Compound & Symmetry & Case & Method & Remark & Result \\
\hline
reaction Ru(C2H5)Cp(CO)2* → Ru(C2H5)(CO)2* + (Cp)* on Ru(0001) & - & - & optB88-vdW//rev-vdW-DF2 & this method puts whole depositions too far uphill & reaction energy with each species adsorbed separately -1.25 eV \\
alpha-Si3N4 & P31c & interstitial P & G0W0@r2SCAN + r2SCAN relaxation energies & a lower state may be missing; the host's gap may be too narrow; not converged with the cell's size; not checked against measurements & (2+/+) CTL above the VBM 2.11 eV; (+/0) CTL above the VBM 2.90 eV; (0/-) CTL above the VBM 3.73 eV; (-/3-) CTL above the VBM 5.30 eV \\
aluminum antimonide & F4̄3m, #216 & coherent twin boundary on (111), a rotation twin, with 10×10²⁰ free holes per cm³ & r2SCAN & - & dilatation normal to the fault plane 0.021 angstrom \\
wurtzite ZnO & P63mc & N on O's site next to interstitial H, charge +1, spin 1/2, about Cs symmetry, nucleus: O with 4 Zn at 1.89 to 2.00 Å, 3.21 Å from the atom with the most spin & HSE06 & - & atomic p spin population ρ_p (PAW sphere) 0.039 electrons \\
aqueous oxidation of the Si-Si bond of Si(OH)3-SiH3 (a cluster model of silicon) by H2O2 with F⁻ & - & 3 further explicit waters, etchant at 1 mol/L, its parts already together, multistep oxidation & ωB97M-V/C-PCM//B3LYP-D4 & this method missed its lab check & Gibbs free energy of the reactant complex relative to the separated reactants at 25 °C -0.5 kJ/mol; ΔG_TS1 vs. isolated reactants (Si–O bond making plus 2 H transfers, T = 25 °C) 62.2 kJ/mol; Gibbs free energy change for forming the intermediate adduct from the separated reactants at 25 °C 47.6 kJ/mol; ΔG‡ of TS2 for Si–O formation with Si–Si cleavage, O–O cleavage and H transfer at 25 °C, measured from the separated reactants 70.4 kJ/mol; Gibbs free energy change from the separated reactants to the product complex at 25 °C -552.4 kJ/mol \\
ligand exchange reaction [Co(H₂O)₆]³⁺ + C₂H₂N₃⁻ → [Co(C₂H₃N₃)(OH)(H₂O)₄]²⁺ + H₂O in water & - & ligand, in any protonation state: 1,2,4-triazole & ωB97M-V/SMD//B3LYP-D4 with no outer waters & this method missed its lab check; the method's mean absolute error on like measurements is 8.1 log units & decadic logarithm of the complexation constant at 25 °C 26.4; standard reaction Gibbs energy at 25 °C -150.9 kJ/mol \\
Ti-doped monoclinic Hf₀.₅Zr₀.₅O₂ (P21/c) with 6.25% of cation sites substituted & - & clamped to the polar phase's (111) plane at 0% biaxial strain, in its own lowest orientation, one quasi-random Hf15Zr15Ti2O64 cell & HSE06 on r2SCAN+rVV10 geometries & not checked against measurements; the monoclinic phase is strongly distorted & calculated electronic band gap (counting any defect levels) 5.00 eV \\
gas-phase DEA reaction C₂H₅I + e⁻ → CH₂ICH₂ + H⁻ & - & parent molecule: iodoethane & ωB97M-V//ωB97X-D3(BJ) & not checked against measurements & thermodynamic threshold energy at 0 K 3.31 eV \\
the gas-phase reaction Ti(NEtMe)4 + H2O → Ti(NEtMe)3(OH) + HNEtMe & - & - & ωB97M(2)//PBE0-D3(BJ) & not checked against measurements & reaction enthalpy at 298 K -50.8 kJ/mol \\
an O vacancy near the interface of amorphous HfO2 on amorphous In3GaZn2O8 & - & 0.5 Å into the amorphous In3GaZn2O8 from interface 2, total charge +1, reaction: H in the O vacancy → the vacancy + H on a nearby anion & HSE06 & one path at one site in one model; not checked against measurements & E_a,fwd 1.41 eV \\
amorphous SiO₂ with 4.1×10¹⁴ OH/cm² & - & reaction [C11H19O2]* + RuO4 → [C11H19O2]O2RuO2* at a full inhibitor layer of 2,2,6,6-tetramethyl-3,5-heptanedione (enol) (bound by Hthd + OH* → C11H19O2* + H2O; 1.4 per nm²), 1.45 nm² cell, gas at 10 Pa & transition-state theory on r2SCAN+rVV10 & not checked against measurements; one patch of a glass that a learned potential made; the product can fall back, so it assumes a further step that takes 1 s; the reference layer relaxed to a lower form; the slab has a lower form; with estimated vibrations & log10 of the net turnover frequency in s⁻¹ at 150 °C, neglecting competing reactions -1.9; log10 of the net turnover frequency in s⁻¹ at 250 °C, neglecting competing reactions -1.6; log10 of the net turnover frequency in s⁻¹ at 350 °C, neglecting competing reactions -2.6 \\
amorphous InGaZnO₄ quenched at 3 K/ps & - & O atom (neighbours Zn at 1.92 Å (which has 4 O), Zn at 1.96 Å (4 O), In at 2.27 Å (5 O), In at 2.27 Å (6 O); 2.49 Å from the defect) at an O vacancy (charge +2; the missing O was bonded to 2 In and 1 Zn; nearest metals In at 2.2 Å, Zn at 2.5 Å, Ga at 2.9 Å, In at 3.4 Å and Zn at 3.5 Å) & r2SCAN with a full core hole & such values missed their lab check; a learned potential made the glass & O K-edge XAS onset shift vs. the same atom in the defect-free structure 0.09 eV; O K-edge XANES centroid shift (same atom, with defect minus without) -0.10 eV \\
the transition state for diffusion of O into the Al-terminated Al3Ti(110) surface & - & 1.4 O atoms/nm², between its most stable site on the surface and that up to 2.15 Å deep & rev-vdW-DF2 & - & O vibrational frequency (lower of two transverse modes, frozen lattice) 412 cm-1; larger of the two oxygen normal-mode frequencies transverse to the reaction path with the host immobilized 556 cm-1 \\
Si(111) with one Cl on each top Si atom & - & etch step (*Si)3SiCl + HCl(g) → (*Si)2SiCl2 + *SiH (HCl breaking the Si-Si back bond), 1.15 nm² cell & r2SCAN+rVV10 & not checked against measurements; other bonds change too & reaction energy ΔE_r from the isolated reactants to the product 1.11 eV \\
lone tungsten atom on a free-standing one-layer 1T-PtSe₂ membrane with one missing Se atom in the top face & - & where it lands from above, in a periodic sheet of 47 atoms & HSE06+rVV10 on r2SCAN+rVV10 geometries & - & top filled electronic level, measured from the vacuum level on the side where the atom sits -5.79 eV; E_LUMO vs. vacuum level on the side with the atom -4.30 eV \\
amorphous Al₂O₃ with 7.2×10¹⁴ OH/cm² & - & reaction [C2H5O]* + Mo(NtBu)2(NMe2)2 → NMe2* + [C2H5O]Mo(NtBu)2(NMe2) (Mo(NtBu)2(NMe2)2 = bis(tert-butylimido)bis(dimethylamido)molybdenum) at a full inhibitor layer of ethanol (bound by EtOH + OH* → C2H5O* + H2O; 5.4 per nm²), 1.11 nm² cell, gas at 10 Pa & transition-state theory on ωB97M-V//r2SCAN+rVV10 & not checked against measurements; in the adsorbed product the ligand only bridges to the surface; one patch of a glass that a learned potential made; the slab has a lower form; with estimated vibrations & log10 of the rate coefficient for desorption of the gaseous product in s⁻¹ at 250 °C 12.9 \\
SrRu₂P₂ & I4/mmm, #139 & r2SCAN structure & LAK + Boltzmann transport with a constant mean free path & not checked against measurements & Δρ_⊥/ρ_0 (orbital, averaged over three axes, Bλ = 100 T·nm) 0.35 %; Δρ_⊥/ρ_0 (orbital, averaged over three axes, Bλ = 1000 T·nm) 17 %; longitudinal orbital MR (three-axis average, field × mean free path = 100 T nm) 0.054 %; longitudinal orbital MR (three-axis average, field × mean free path = 1000 T nm) 1.7 % \\
cubic diamond (carbon) & - & H interstitial (Hᵢ), charge -1, D3d symmetry, local vibrational mode: the 2nd highest of 2, a bend or wag of H across its bonds to C and C, 2-fold degenerate & PBEsol at r2SCAN's lattice & - & harmonic vibrational wavenumber 1414 cm-1 \\
gas-phase reaction Al(iPr-amd)(CH3)2 → Al(CH3CH(CH2)NC(CH3)NCH(CH3)CH3)(CH3) + CH4 & - & iPr-amd: N,N'-diisopropylacetamidinate & r2SCAN-D4//PBE0-D3(BJ) & not checked against measurements & reaction enthalpy at 298 K 133.4 kJ/mol \\
In-Ga-Zn oxide (amorphous, 1:2:1 metal atomic ratio) & - & Ga atom (bonded to 4 O; 2.85 Å from the defect) at interstitial H (charge -1; as H on metal; nearest metals Zn at 1.6 Å, In at 1.9 Å, Ga at 2.8 Å, In at 2.9 Å and In at 2.9 Å) & r2SCAN & such values missed their lab check; a learned potential made the glass; usually not the lowest form at this charge & C_Q(⁷¹Ga) 10.0 MHz; quadrupolar asymmetry parameter η_Q 0.75 \\
clean (111) surface of rhodium & - & surface Rh atom (bonded to 9 Rh, and to Al of the adsorbate; level with the adsorbate-free surface's top heavy atom) beside reacted AlHMe2 (split into C2H6Al (on Rh) and H (on Rh)), coverage 1.01 per nm² & r2SCAN on r2SCAN+rVV10 geometries & other products may be lower & Bader atomic charge q(Rh) in the electronic ground state -0.46 e; Bader atomic charge q(Rh) in the core-hole final state, hole charge counted -0.49 e \\
the aqueous cleavage of the Si-C bond of SiF3-CH3 (a cluster model of a low-k organosilicate) by F⁻ & - & 4 further explicit waters, etchant at 1 mol/L, associative path & ωB97M-V/C-PCM//B3LYP-D4 & this method missed its lab check; no saddle was found, so a constrained structure stands in for it; in ωB97M-V/SMD it lies below a neighboring minimum, so is no barrier from that side & Gibbs free energy of the first transition state (Si-F bond formation) relative to the separated reactants at 25 °C 36.0 kJ/mol \\
gas-phase reaction Ge(dmamp)2 + H2O → Ge(OH)(dmamp) + Hdmamp & - & dmamp: 1-dimethylamino-2-methyl-2-propoxo & ωB97M-V//PBE0-D3(BJ) & not checked against measurements; the barrier from the reactants' complex may be much higher & ΔH^‡ at 298 K for one step, referenced to isolated reactants 59.5 kJ/mol; single-step activation free energy from separated reactants at 298 K and 1 bar 104 kJ/mol; single-step activation free energy from separated reactants at 500 K and 1 bar 137 kJ/mol; single-step activation free energy from separated reactants at 700 K and 1 bar 169 kJ/mol \\
single gas-phase pair of neutral Mn and Os atoms & - & lowest electronic state found, spin-unrestricted & scalar-relativistic MP2 & less sure, as one determinant describes the pair poorly; unlike r2SCAN's & net number of unpaired spins at a separation of 1.5 Å 1; net number of unpaired spins at a separation of 1.6 Å 1 \\